Calculated properties

When the reaction S(g) → S(surface) on bare Rh(100) following sulfur adsorption, 10.5 × 10¹⁴ cm⁻² S added (lateral cell area of 1.15 nm²) is calculated with r2SCAN+rVV10 (remark: this method missed its lab check; a rebuilt layer, which a real surface needn't reach; its electronic state is in doubt; r2SCAN+rVV10's magnetism here may be an artefact), the mean reaction energy (from zero up to this coverage) is -5.28 eV. We ran r²SCAN on a Ga atom (neighbours O at 1.82, 1.84 and 1.88 Å; H at 1.58 Å; nearest metal Zn at 2.90 Å; 1.58 Å from the defect) at an O vacancy with one H 4.1 Å away (charge -1; as H on metal; the missing O was bonded to 2 Ga and 1 Zn; the metals nearest to the vacant site are Zn at 1.3 Å, Ga at 1.4 Å, Ga at 2.5 Å, Ga at 3.3 Å and Ga at 3.7 Å) in amorphous gallium-zinc oxide (2:1 Ga:Zn) (remark: not checked against measurements; a learned potential made the glass; metals trap two of the electrons; includes a lasting rearrangement of the glass; without the cell's charged background, about 0.2 eV higher per unit of positive charge; with the core hole its sign may differ) and found that its initial-state Ga 1s binding-energy shift (relative to its element's mean in the defect-free film) is 0.08 eV and its initial-state Ga 1s binding-energy shift (relative to the same atom without the defect) is -0.01 eV. We ran G0W0@ωB97X-D3(BJ)//ωB97X-D3(BJ) on gaseous Ta(NtBu)(NEt2) (name: (tert-butylimido)(diethylamido)tantalum) (remark: not checked against measurements) and found that its binding energy of occupied level 1 (counted from the highest, with levels of like energy grouped) is 6.1 eV, its binding energy of occupied level 2 (counted from the highest, with levels of like energy grouped) is 9.0 eV, its binding energy of occupied level 3 (counted from the highest, with levels of like energy grouped) is 9.2 eV, its binding energy of occupied level 4 (counted from the highest, with levels of like energy grouped) is 11.5 eV, its binding energy of occupied level 5 (counted from the highest, with levels of like energy grouped) is 11.9 eV and its binding energy of occupied level 6 (counted from the highest, with levels of like energy grouped) is 12.2 eV. When the etch step (*Si)2(*SiH)Si• + CHF3(g) → (*Si)2(*SiH)SiF + CHF2(g) (the dangling bond taking F from CHF3) on H-terminated Si(100)-(2×1) (one H per dimer atom) (periodic slab with a lateral area of 1.18 nm²) is calculated with r2SCAN+rVV10 (remark: its k-points omit Γ, so the gap may be too wide), the lowest unoccupied level of the slab (after the step, with any gaseous product gone, relative to vacuum) is -3.79 eV. We ran harmonic transition-state theory on RPBE//rev-vdW-DF2 on the reaction Ni(tmeda)Cl2* → NiCl2* + tmeda* on Al/Ni-terminated NiAl(110) precovered with 7.3 CH3 per nm² (1.64 nm² cell, tmeda: tetramethylethylenediamine) (remark: any barrier to entering the layer is left out; DFT didn't follow the whole path; may be too fast, as any rise to the separated fragments isn't counted; may be bound too weakly, as this method favours another spin) and found that its log10 of the reaction probability per collision from the gas (300 °C, if the layer doesn't block it) is -20.3. We ran rev-vdW-DF2 with HSE06 band edges on Pb on Al's site in Al4Sb3As (space group P-43m) (an ordered alloy, with the pure elements as reservoirs) (remark: not checked against measurements) and found that its formation energy with Fermi level in mid gap is 1.46 eV and its most stable charge with Fermi level in mid gap is 1 e. When an O vacancy with added N near the interface of monoclinic HfO2(001) on amorphous SiO2 (1.5 Å into the monoclinic HfO2 from interface 1) is calculated with HSE06 (remark: one site in one model), the net spin moment (charge state -1) is 0.00 μB, the length of the N atom's shortest bond, to Hf (charge state -1) is 1.991 Å and the intrinsic atomic orbital (IAO) charge of the N atom (charge state -1) is -0.90 e. When a pair made of oxygen replacing carbon and interstitial hydrogen in 3C-carborundum (space group F-43m, #216) (3C polytype, charge +1, C2v symmetry, local vibrational mode: the highest of 3) is calculated with RPBE at r2SCAN's lattice, the harmonic wavenumber (90-site cell, one k-point) is 1904 cm-1. When AsH3 on clean GaN(10-10) (undissociated, 1.01 molecules/nm²) is calculated with rev-vdW-DF2//r2SCAN+rVV10 (remark: not checked against measurements), the adsorption energy (negative if bound) is -0.74 eV. When a surface Si atom (bonded to O and 2 C, and to S of the adsorbate; 1.4 Å below the adsorbate-free surface's top heavy atom) beside reacted atomic S (turned into CH3S (with CH3 from the slab, on Si)) on α-cristobalite SiO2(101) with 2.4 OSiMe3 and 2.4 OH per nm² (coverage 0.61 per nm²) is calculated with PBEsol ΔSCF on r2SCAN+rVV10 geometries (remark: its lab check passed, but had no case like this; one of several forms of this termination; other products may be lower), the core-level Si 2p3/2 binding energy (from the vacuum level of the adsorbate-free surface, calibrated to one measured line) is 105.91 eV and the core-level Si 2p3/2 binding-energy shift (relative to the substrate's own line) is -1.67 eV. When an In atom (bonded to 5 O; 3.53 Å from the defect) at an O vacancy (charge 0; the missing O was bonded to 2 In and 1 Ga; nearest metals Ga at 1.5 Å, In at 1.6 Å, In at 2.3 Å, In at 3.2 Å and In at 3.5 Å) in amorphous In-Ga-Zn oxide (In:Ga:Zn = 10:1:1) is calculated with HSE06 on r2SCAN geometries (remark: such values missed their lab check, which had only other elements; a learned potential made the glass), the quadrupole coupling C_Q of ¹¹⁵In is -230 MHz. We ran r2SCAN on r2SCAN+rVV10 geometries on the reaction Si-N + H2S → Si-SH + H-N of one molecule with one Si-N bond in amorphous Si40O40N18C10H14 cell representing SiOCN with 11 at.% H (one reaction site chosen for its low-lying saddle point, scissile bond 1.72 Å, target Si with a first shell of 1 O and 3 N, leaving N with 1 H and 2 Si at 116° and 116° to the scissile bond) (remark: barely checked against measurements; the glass is a bond-switching model; probably about 0.2 eV too low, to judge by coupled cluster on molecules; the attacked bond doesn't fully break) and found that its transition-state energy (relative to the free gas and the empty glass) is 0.47 eV and its activation barrier (from the molecule's lowest state beside the bond) is 0.69 eV. When the reaction SiHCl3* → SiHCl2* + Cl* on Si-terminated PtSi(011) (axes b < a < c) precovered with 15.8 Si per nm² (simulation cell of 1.58 nm² in the surface plane) is calculated with r2SCAN+rVV10//rev-vdW-DF2 (remark: the same calculation in rev-vdW-DF2 missed its lab check on clean surfaces' barriers; the search may have missed a lower arrangement of the layer; the saddle is mainly another motion than the bond's breaking), the activation barrier from the adsorbed reactant is 0.60 eV and the energy of the transition state relative to the gas-phase reactant is 0.16 eV. We ran r²SCAN on the rearranged configuration of C initially on the Rh site in rhodium monosilicide (space group Pnma, #62) (remark: a host atom left its site as it relaxed) and found that its relaxation volume (192-site supercell) is -1.2 Å³, its distance from the defect atom to the nearest Si atom is 1.87 Å, its distance from the C defect atom to the center of the site where it began is 1.00 Å and its Bader charge of the C defect atom is -2.66 e. When a pair made of yttrium replacing aluminum and a nitrogen vacancy in wurtzite aluminium nitride (charge -2, spin 1/2, about Cs symmetry, nucleus: N with 4 Al at 1.86 to 1.99 Å, 3.53 Å from the atom with the most spin, mean of 2 alike) is calculated with HSE06, the principal ¹⁴N hyperfine value (smallest in size) is 30.6 MHz, the principal ¹⁴N hyperfine value (middle in size) is 30.8 MHz, the principal ¹⁴N hyperfine value (largest in size) is 38.2 MHz and the core-polarization part of the isotropic ¹⁴N hyperfine coupling is -1.90 MHz. We ran ωB97M-V/SMD//B3LYP-D4 on Si–N bond cleavage in Si(NH2)(OH)2-NH2 (a silicon nitride cluster model) by HF2⁻ with NH4⁺ in aqueous solution (associative mechanism, 3 additional explicit waters, preformed etchant complex at 1 mol/L) (remark: this method missed its lab check; ωB97M-V's Si-N barriers are far below those from measured etch rates) and found that its gas-phase electronic part of the Gibbs energy barrier at 25 °C is -39.9 kJ/mol, its continuum solvation part of the Gibbs energy barrier at 25 °C is -13.8 kJ/mol, its zero-point part of the Gibbs energy barrier at 25 °C is 23.2 kJ/mol, its thermal enthalpy part of the Gibbs energy barrier at 25 °C is -5.4 kJ/mol and its entropic (-TΔS) part of the Gibbs energy barrier at 25 °C is 60.5 kJ/mol. When an O atom (bonded to 1 In and 3 Zn; 2.75 Å from the defect) at an O vacancy holding one H (charge -1; as H on metal; the missing O was bonded to 3 In and 1 Zn; nearest metals In at 2.0 Å, In at 2.1 Å, Zn at 2.4 Å, Zn at 3.2 Å and Zn at 3.2 Å) in amorphous In-Ga-Zn oxide (In:Ga:Zn = 2:1:3) is calculated with LAK on r2SCAN geometries (remark: such values missed their lab check; a learned potential made the glass; it may ionize in a larger cell; metals trap two of the electrons, and in HSE06 such forms are almost never as stable as charge +1; includes a lasting rearrangement of the glass), the quadrupole coupling C_Q of ¹⁷O is -1.51 MHz. We ran HSE06 on a missing oxygen atom with 2 added hydrogen atoms near the interface of o-Hf0.5Zr0.5O2(100) on a-SiO2 (located 5.9 Å inside the orthorhombic Hf0.5Zr0.5O2 layer from interface 1) (remark: one site in one model; the passivant doesn't stay bonded at the defect; this method missed its lab check) and found that its transition level above valence band of orthorhombic Hf0.5Zr0.5O2 (+4/+2) is 2.49 eV. When substitutional Sb on the As site at the As-core 30° Shockley partial in gallium monoarsenide (space group F-43m, #216) (Burgers vector 1/6⟨112⟩, line along ⟨110⟩, glide plane (111), core structure: glide set, with its core atoms paired along the line, one defect per 16.0 Å of line) is calculated with r²SCAN (remark: this method missed its lab check in Si), the binding energy to the dislocation (positive if they attract, Fermi level 0.1 eV above the valence band) is 0.24 eV and the binding energy to the dislocation (positive if they attract, Fermi level 0.65 eV above the valence band) is 0.24 eV. When an O atom (neighbours Zn at 1.94 Å (which has 4 O), Zn at 1.95 Å (4 O), Zn at 1.97 Å (4 O), Zn at 2.09 Å (4 O); 2.63 Å from the defect) at interstitial H (charge -1; as H on metal; nearest metals Zn at 1.8 Å, Zn at 1.8 Å, Zn at 2.6 Å, Zn at 2.8 Å and Zn at 2.8 Å) in amorphous gallium-zinc oxide (1:5 Ga:Zn) is calculated with r2SCAN ΔSCF (remark: not checked against measurements; a learned potential made the glass; usually not the lowest form at this charge; without the cell's charged background, about 0.2 eV higher per unit of positive charge), the core-level O 1s binding-energy shift (relative to its element's mean in the defect-free film) is -0.77 eV. When the recoil ejection of In from the surface of pristine InP(110) (In held by 3 In-P bonds to the surface, 0.64 Å below the outermost atom, knocked at 25° to the outward normal with a random open azimuth, 6.631 eV recoil, single trajectory, 1.47 nm² slab cell, 0 K) is calculated with r2SCAN molecular dynamics, the rise of the In (at 162.27 fs) is 3.50 Å, the rise of the In (at 199.83 fs) is 4.02 Å and the rise of the In (at 245.75 fs) is 4.54 Å. When chlorine diffusing interstitially in AlTi2N (space group P63/mmc, #194) (direction of highest diffusivity, in the (001) plane, exposed to Cl2 at 1 bar, treated as a dilute solid solution with no compound precipitation) is calculated with r2SCAN+rVV10 + harmonic transition-state theory on rescaled r2SCAN geometries and vibrations (remark: not checked against measurements; one saddle of the network is mostly a move of host atoms, with an assumed prefactor), the log10 of the permeability in atoms/(m s) (100 °C) is -27.1, the log10 of the permeability in atoms/(m s) (400 °C) is -7.3 and the log10 of the permeability in atoms/(m s) (800 °C) is 2.0. When MnP-type NiSi with Sn substituted on Si sites at the (011) twin boundary (most favorable segregation site, 1 solute per 0.66 nm²) is calculated with r²SCAN, the shortest Sn-Ni distance from the solute is 2.44 Å, the shortest Sn-Si distance from the solute is 2.78 Å, the Bader charge of the Sn solute is 0.60 e and the Voronoi volume of the Sn solute is 14.6 Å³. We ran harmonic transition-state theory on optB88-vdW//rev-vdW-DF2 on NH3* dissociation to NH2* + H* on CH2CHCHCH2/Mo(110) with 1.8 CH2CHCHCH2 species/nm² (simulation cell of 1.12 nm² in the surface plane) (remark: the same calculation in rev-vdW-DF2 missed its lab check on clean surfaces' barriers; the layer has a lower arrangement that the search missed; any barrier to entering the layer is left out) and found that its log10 of the reaction probability per collision from the gas (300 °C, if the layer doesn't block it) is -0.7. When wurtzite ZnO with Na on 8.33% of the cation sites and Sc on 8.33% of the cation sites (stress-free, one quasi-random Zn40Na4Sc4O48 cell, single domain) is calculated with r2SCAN+rVV10 (remark: not checked against measurements), the piezoelectric constant e33 is 1.50 C/m², the piezoelectric constant e31 is -0.63 C/m², the piezoelectric constant e15 is -0.46 C/m² and the piezoelectric constant e31,f of a clamped film is -1.60 C/m². When the reaction AlH2(N(CH3)2)* → AlH(N(CH3)2)* + H* on Al/Cu-terminated η2-CuAl(001) (axes b < c < a) is calculated with harmonic transition-state theory on r2SCAN+rVV10//rev-vdW-DF2 (remark: the same calculation in rev-vdW-DF2 missed its lab check on barriers), the log10 of the forward rate constant in s⁻¹ (200 °C) is 5.9, the log10 of the forward rate constant in s⁻¹ (300 °C) is 7.1, the log10 of the forward rate constant in s⁻¹ (400 °C) is 8.0, the log10 of the backward rate constant in s⁻¹ (300 °C, per site at unit coverages) is 9.6 and the log10 of the reaction probability per collision from the gas (300 °C) is 0.0. We ran PW6B95-D3(BJ)//ωB97X-D3(BJ) on the gas-phase protolysis Ni(Me-amd)2 + HCOOH → Ni(Me-amd)(HCOO) + HMe-amd (HMe-amd: N,N'-dimethylacetamidine, Me-amd: N,N'-dimethylacetamidinate) (remark: the same calculation in ωB97M-V missed its lab check on activation energies; the saddle lies below the separated products; spin-contaminated) and found that its activation enthalpy at 298 K (from separated reactants, singlet path) is -37.3 kJ/mol. We ran r2SCAN+rVV10 on the reaction Si-Si + HCl → Si-Cl + H-Si of one molecule with one Si-Si bond in amorphous SiO_x (x = 1.75) in a supercell of composition Si40O70 (at one 2.3 Å bond picked for a low product, with the attacked Si bonded to 3 O and 1 Si, and the leaving Si to 3 O and 1 Si at angles of 110°, 110° and 111° to the bond, in the product) (remark: the glass is a bond-switching model) and found that its distance from the attacked Si to the leaving Si is 3.42 Å, its distance from the attacked Si to the molecule's Cl is 2.00 Å, its distance from the molecule's Cl to the transferred H is 4.30 Å and its distance from the leaving Si to the transferred H is 1.43 Å. We ran PBEsol on Mo diffusion along the coincidence interface of Cu(111) with β-Si3N4(0001) (matched at 9:1 surface cells, rotated by 0°, Si3N4 strained by -0.3% and -0.3%) (remark: the same calculation in r2SCAN missed its lab check; an idealized interface) and found that its activation energy including any defect formation (along [-101]) is 1.94 eV, its activation energy including any defect formation (along [1-21]) is 1.94 eV, its activation energy in the easiest direction minus the bulk's is -0.23 eV and its activation energy in the easiest direction minus the bulk's, plus the segregation energy is -0.70 eV. When the etch step (*N)2(*NH)SiH + HF(g) + NH3(g) → (*N)(*NH)SiHF + *NH + NH3(g) (HF breaking the Si-N back bond (to *N), with NH3 as the proton's relay) on β-Si3N4 (0001) slab, Si-H coverage 6.0 nm⁻² and NH coverage 6.0 nm⁻² (periodic slab with a lateral area of 1.50 nm²) is calculated with HSE06-D3(BJ)//r2SCAN+rVV10 (remark: r2SCAN+rVV10 missed its lab check on barriers; a better way to the gas may need less), the overall barrier (largest rise from any state to a later one, desorption included) is 1.16 eV. We ran RPBE//rev-vdW-DF2 on CoCl2(ads) → CoCl(ads) + Cl(ads) on Si-terminated CoSi2(111) at an Cl precoverage of 9.0 nm⁻² (simulation cell of 1.12 nm² in the surface plane) (remark: the surface itself rearranges; the layer rearranges into a higher form than its reference, and a lower one may exist; an adsorbed state may be short-lived; the saddle has no imaginary mode on a rigid slab; may include a further rebuilding of the surface; the saddle is mainly another motion than the bond's breaking; the reactant is unbound in this method, so this means little) and found that its activation barrier from the adsorbed reactant is 0.77 eV. When the transition state for the gas-phase protolysis reaction SiHCl3 + CH3SH → SiHCl2SCH3 + HCl (on the singlet surface) is calculated with ωB97X-D3(BJ), the Si-Cl distance (breaking bond) is 2.61 Å, the Si-Cl Mayer bond order (breaking bond) is 0.50, the H-S distance (breaking bond) is 1.46 Å, the H-S Mayer bond order (breaking bond) is 0.68, the Si-S distance (forming bond) is 2.23 Å and the Si-S Mayer bond order (forming bond) is 0.87.